Simulation summary

r²SCAN run on Ge2MnNiSr (I-4m2) finished: elastic tensor component C13 = 47.82 GPa, elastic tensor component C33 = 106.0 GPa, elastic tensor component C44 = 50.96 GPa, maximum spin magnetic moment on a single atom = 3.624 μB, VRH Poisson's ratio = 0.242, longitudinal wave speed cL in a polycrystal = 4.650 km/s